Within scalar-relativistic r2SCAN, a free pair of neutral manganese and thallium atoms (lowest-energy state found, μ > 0 for Tl(δ+) polarity) is found to have a dipole moment at R = 2.2 Å of -0.41 D, a dipole moment at R = 2.4 Å of -0.67 D and a dipole moment at R = 2.6 Å of -0.74 D. oxygen vacancy with 2 incorporated hydrogen atoms near the interface of amorphous Al2O3 on amorphous InGa3Zn2O8 (within non-crystalline InGa3Zn2O8, 1.1 Å from interface no. 1) was studied in HISS (remark: one site in one model; one charge is only metastable; the glass itself may hold the carrier; includes a wider rearrangement of the stack; the same calculation in HSE06 missed its lab check), where its thermodynamic transition level ε(+2/0) relative to the valence band maximum of amorphous InGa3Zn2O8 equals 4.21 eV. a free pair of neutral beryllium and fluorine atoms (lowest of the calculated electronic states) was studied in scalar-relativistic r2SCAN, where its energy gap between the two lowest electronic configurations found at 0.05 Å equals 0.62 eV. the elementary step Ti(CH3)Cl3* + AlCl3* → Ti(CH3)Cl2* + AlCl4* on the Al-terminated (110) surface of γ-TiAl was studied in r2SCAN+rVV10//rev-vdW-DF2 (remark: this method puts whole depositions too far uphill; the energy of spin polarization is rev-vdW-DF2's; the slab's lower magnetic state isn't used), where its ΔEr (each adsorbed species calculated separately) equals 0.82 eV. Within r2SCAN+rVV10, tricarbonyl(trimethylenemethane)ruthenium adsorbed on a full inhibitor layer of pivalic acid (bound by tBuCOOH + OH* → C5H9O2* + H2O; 2.8 per nm²), less one molecule per cell, on a-SiO2 slab with 4.1 surface OH per nm² (simulation cell cross-section 1.45 nm²) (remark: one patch of a glass that a learned potential made; the slab has a lower form) is found to have a closest H···O contact, H of the molecule to O of an inhibitor of 2.37 Å, a Ru height of the precursor above the pristine layer's top heavy atom of -0.7 Å and a net Bader charge of the adsorbed molecule of -0.01 e. Within transition-state theory on ωB97M-V//r2SCAN+rVV10, the reaction Si3H8(g) + H* → Si2H5* + SiH4(g) (exchange with a surface group; the molecule's Si atom gives one of its own H atoms to the leaving group, and takes the surface's) at a surface Si atom on hydrogen-terminated Si(001)-2×1 surface (periodic surface cell, 2.36 nm²) (remark: not checked against measurements) is found to have a log10 of the rate constant in s⁻¹ from the adsorbed state at 800 °C of 5.1 and a log10 of the rate constant in s⁻¹ from the adsorbed state at 1000 °C of 6.3. cubic TaN [Fm-3m] (under uniaxial tension along [111], all other stress components relaxed) was studied in DFT (r2SCAN) (remark: in r2SCAN the structure is unstable, or nearly so, even before it's strained), where its E_strain at tensile strain ε = 30% equals 462.5 meV atom⁻¹, its E_strain at tensile strain ε = 32.5% equals 566.8 meV atom⁻¹, its E_strain at tensile strain ε = 35% equals 680.7 meV atom⁻¹, its E_strain at tensile strain ε = 37.5% equals 803.2 meV atom⁻¹, its E_strain at tensile strain ε = 40% equals 933.3 meV atom⁻¹ and its E_strain at tensile strain ε = 42.5% equals 1069.4 meV atom⁻¹. hydrogen interstitial (H_i) in a-InGaZnO4 quenched at a rate of 270 K/ps (independent structural model 5 with 168 atoms) was studied in DD-PBE0 + transition-state theory with r2SCAN prefactors (remark: a learned potential made the glass; the activation energy is too high, to judge by measurements; the highest saddle's energy is only estimated), where its log10 D (cm²/s) at 100 °C, EF at the CBM, with trapping in charge state -1 equals -26.0, its log10 D (cm²/s) at 200 °C, EF at the CBM, with trapping in charge state -1 equals -20.5, its log10 D (cm²/s) at 300 °C, EF at the CBM, with trapping in charge state -1 equals -16.9 and its log10 D (cm²/s) at 400 °C, EF at the CBM, with trapping in charge state -1 equals -14.3. Within r2SCAN+rVV10, a cluster of 2 Cu atoms on Si0.5Ge0.5(100)-2×1 whose dimer atoms are all singly H-terminated (putative global minimum, unreacted with the surface) (remark: this method missed its lab check; rests on an intact structure that is metastable against reacting with the surface) is found to have an E_f/atom, referenced to the bulk metal of 1.60 eV and a binding energy per atom relative to free atoms (positive = bound) of 2.54 eV. A surface Al atom (bonded to 3 N, and to Cl of the adsorbate; 0.1 Å below the adsorbate-free surface's top heavy atom) beside intact adsorbed SiMe3Cl on pristine AlN (10-10) facet (at a coverage of 1.08/nm²) was studied in r2SCAN+rVV10 (remark: at best metastable, as a reacted form is lower), where its shortest Al–N bond equals 1.79 Å, its distance from Al to its farthest bonded N neighbor equals 1.86 Å and its Al(surface)-Cl(adsorbate) bond distance equals 2.43 Å. Within rev-vdW-DF2//r2SCAN+rVV10, SiH2(NHtBu)2 adsorbed on hydroxylated monoclinic HfO2(-111), with 2.3 terminal OH, 2.3 bridging OH and 2.3 H2O per nm² (molecular adsorption, coverage 0.76 nm⁻²) (remark: not checked against measurements) is found to have an adsorption energy (negative if bound) of -1.06 eV. Within hybrid DFT (HSE06), nickel incorporated on the silicon sublattice in 4H-SiC (4H polytype, charge -1, spin 3/2, on the hexagonal site of Si, about C3v symmetry, nucleus: Ni with 4 C at 1.97 to 1.99 Å, part of the defect and with the most spin) (remark: transition-metal guests' couplings missed their lab check; the orbital term is left out, and may be large) is found to have a ⁶¹Ni anisotropic hyperfine coupling (A∥ − A_iso)/2 of 0.17 MHz. Within ωB97M-V//ωB97X-D3(BJ), the gas-phase reaction TaI5⁻ → TaI4 + I⁻ (remark: not checked against measurements) is found to have a dissociation energy D_0 of 2.09 eV. the reaction IrI(CO)(g) + e⁻ → Ir(CO)⁺(g) + I⁻(g) + e⁻ was studied in CCSD(T)//ωB97X-D3(BJ) (remark: not checked against measurements; a ground state's spin is unsure), where its minimum energy thermochemically required for the reaction at 0 K equals 7.92 eV. the elementary step *SiH2Cl → *SiHCl + *H on the Ni/Si-terminated (010) facet of NiSi in the cell setting with b < a < c was studied in harmonic transition-state theory on optB88-vdW//rev-vdW-DF2 (remark: the same calculation in rev-vdW-DF2 missed its lab check on barriers; the barrier may be too low, as DFT didn't follow the whole path), where its decadic logarithm of the forward rate coefficient in s⁻¹ at 200 °C equals 10.6, its decadic logarithm of the forward rate coefficient in s⁻¹ at 300 °C equals 11.1, its decadic logarithm of the forward rate coefficient in s⁻¹ at 400 °C equals 11.4 and its log10 of the backward rate constant in site⁻¹ s⁻¹ at 300 °C and unit coverages equals 5.7. A carbon interstitial in alpha-Si3N4 [P31c] was studied in DD-RSH-CAM (remark: a lower state may be missing; the carriers may be the host's own; a charge may not be stable; this method missed its lab check), where its highest stable charge state equals 4 e. Within r2SCAN+rVV10, VCl4 adsorbed on the hydroxylated α-Al2O3 (0001) surface (15.3 bridging OH nm⁻²) (molecular adsorption, coverage 0.73 nm⁻²) (remark: a bond of the surface opens) is found to have a sum of the net atomic Bader charges over the adsorbate of -0.53 e, a vacuum level shift upon adsorption of 2.07 eV and an absolute Hirshfeld spin moment of the adsorbate of 1.07 μ_B. Within DD-RSH-CAM, a nitrogen interstitial in cubic ordered InAs0.25P0.75 [P-43m] (ordered alloy) (remark: a lower state may be missing; this method missed its lab check) is found to have a highest stable charge state of 1 e and a lowest thermodynamically stable charge state of 0.00 e. Within DFT (LDA), HfO2:Eu (Pca2₁, 6.25% cation-site substitution, 1.56% of O sites vacant for charge balance) (relaxed lattice parameters and positions (zero stress), one Hf30Eu2O63 SQS, no configurational averaging) (remark: not checked against measurements) is found to have an arithmetic mean of the Voigt and Reuss bulk moduli of 226 GPa and a GH of 109 GPa. Within DFT (r2SCAN), a Zn atom (bonded to 4 O; 3.21 Å from the defect) at interstitial H (charge -1; as a hydroxyl; nearest metals Zn at 2.4 Å, Zn at 2.6 Å, In at 2.7 Å, In at 2.7 Å and Zn at 2.8 Å) in amorphous In-Ga-Zn-O (In:Ga:Zn = 2:1:3) (remark: such values missed their lab check; a learned potential made the glass; it may ionize in a larger cell; metals trap two of the electrons, and in HSE06 such forms are almost never as stable as charge +1; includes a lasting rearrangement of the glass) is found to have a C_Q(⁶⁷Zn) of 6.4 MHz and an EFG tensor asymmetry of 0.70. Within LDA on r2SCAN+rVV10 geometries, H in place of O at the 180° domain wall on (010) in polar orthorhombic (Pca21) HfO2 (with the tetragonal pattern reversed and the polar layers in register, which is locally Pbca, charge +1, defect at (0.25, 0.25, 0.25) of the non-polar parent's cell, 4-fold O site, one defect per 53 Å² of wall) (remark: not checked against measurements; uncorrected for its images' field, which can attract the wall) is found to have a defect–wall interaction energy, with attraction counted as positive of -0.001 eV and an absolute domain-to-domain energy difference of the defect of 0.000 eV. An As atom (bonded to 2 Ga at 2.46 Å and 1 In at 2.67 Å; 2.5 Å from the defect's centre; 0.5 Å into the In0.5Ga0.5As from the interface) at a Ga dangling bond (backed by three As) (charge +1; 1.3 Å into the In0.5Ga0.5As from the interface) in a stack of Al2O3/In0.5Ga0.5As(110) was studied in PBEsol ΔSCF on HSE06 geometries (remark: atoms' shifts narrowly missed their lab check; one small model of the interface; the alloy is an ordered stand-in), where its As 3d BE shift vs. the same atom without the defect equals 0.47 eV, its initial-state contribution to the As 3d core-level shift relative to the same atom without the defect equals 0.52 eV and its final-state term of ΔEB(As 3d) relative to the same atom in the defect-free model equals -0.05 eV. Within DFT (PBEsol), the Σ3 (11-1)/(-1-15)[1-10] asymmetric tilt grain boundary in CsCl-type RuAl (remark: not checked against measurements) is found to have a separation work of 4.64 J m-2. HfO2:(Sc,Ta) in the polar Pca2₁ phase, on 12.5% and 12.5% of cation sites respectively (relaxed lattice parameters and positions (zero stress), one Hf24Sc4Ta4O64 SQS, no configurational averaging) was studied in r2SCAN+rVV10 (remark: not checked against measurements), where its ⟨ε∞⟩ equals 4.86. Si_2O≡Si dangling bond near the Si(001)/HfSiO4 interface (0.6 Å into the Si from interface 2, the lower (001) face of Si against HfSiO4, total charge 0, reaction: Si• + H2 → Si-H + H) was studied in r2SCAN + harmonic transition-state theory (remark: one path at one site in one model; the released atom ends up bonded, not free; only H's modes are counted; no tunnelling; the same calculation in HSE06 missed its lab check), where its forward H/D kinetic isotope effect at 125 °C equals 4.6, its forward H/D kinetic isotope effect at 400 °C equals 2.9, its reverse-rate isotope ratio, H over D, at T = 125 °C equals 4.1 and its reverse-rate isotope ratio, H over D, at T = 400 °C equals 2.3. Within detailed balance with unit sticking on optB88-vdW//rev-vdW-DF2, adsorbed AlHF2 on Al/Rh-terminated RhAl(110) (remark: the same calculation in rev-vdW-DF2 missed its lab check on binding energies) is found to have a log10(kd/s⁻¹) for desorption at 200 °C of -9.7, a log10(kd/s⁻¹) for desorption at 300 °C of -5.1 and a log10(kd/s⁻¹) for desorption at 400 °C of -1.9. the CoSi2(111)/Pca2_1-ZrO2(111)/CoSi2(111) junction in short circuit with Si termination of both electrodes (6 cation planes thick, fluorite-type CoSi2 strained to fit the film, abrupt single-domain model, polarization counted from cubic fluorite, at the interface that the polarization points toward) was studied in r2SCAN+rVV10 (remark: not checked against measurements), where its 2D density of O(film)···Si(electrode) close contacts equals 4.4 per nm², its d_min(O_film–Si_electrode) equals 1.71 Å, its average contact length d_avg from oxygen in the film to silicon in the electrode equals 1.75 Å, its 2D density of Zr(film)···Si(electrode) close contacts equals 17.5 per nm², its d_min(Zr_film–Si_electrode) equals 3.04 Å and its average contact length d_avg from zirconium in the film to silicon in the electrode equals 3.16 Å. ZrO2 (T phase, P42/nmc symmetry) (in-plane lattice fixed to the polar phase's (101) plane at +1% biaxial strain, most stable orientation of this phase) was studied in DFT (LDA) (remark: the same calculation in r2SCAN+rVV10 missed its lab check), where its orientationally averaged static dielectric constant, clamped cell equals 42.7, its static permittivity normal to the film at fixed strain, with its fourfold axis at about 45° to the film's normal equals 34.9, its smallest principal value of εr^S (static) equals 19.7, its intermediate principal static dielectric constant at constant strain equals 53.0 and its ε_max^S (static, largest principal value) equals 55.5. A Ti atom (bonded to 4 Cl, and to O of the surface) of intact adsorbed TiCl4 on OH-terminated MgO(111) with a bridging OH density of 13.1 nm⁻² (at a coverage of 1.09/nm²) was studied in r2SCAN ΔSCF on r2SCAN+rVV10 geometries (remark: its lab check passed, but had no case like this; its calibration, in a metal, may not carry over; a bond of the surface opens; less sure, as electrons probably drifted into a level that the hole pulls down; less sure for a transition metal in a compound), where its Ti 2p3/2 XPS peak position on a binding-energy scale zeroed at the adsorbate-free surface's vacuum level and calibrated with one measured line equals 460.41 eV. Au on S's site in free-standing monolayer 1T-HfS2 was studied in hybrid DFT (HSE06) (remark: such sites, shapes and spins missed their lab check), where its N_↑ − N_↓ (q = +1) equals 0.0 μ_B, its minimum Au–Hf distance for defect charge +1 equals 2.85 Å and its Bader charge of the Au atom in charge state +1 equals -0.57 e. Zirconium incorporated on the yttrium sublattice in monoclinic Al3YN4 [Cm] (ordered alloy) was studied in DFT (r2SCAN), where its unpaired electron count at charge +1 equals 0.0 and its unpaired electron count at charge 0 equals 1. Hf0.5Zr0.5O2:Ba (Pca2₁, 6.25% cation-site substitution, 3.12% of O sites vacant for charge balance) ((001) film, -2% biaxial strain, Hf15Zr15Ba2O62 SQS cell, single domain, axis 1 = long axis, axis 3 ∥ P (fluorite reference)) was studied in DFT (PBEsol) (remark: not checked against measurements; functionals disagree widely), where its piezoelectric coefficient e33 equals -1.01 C/m2.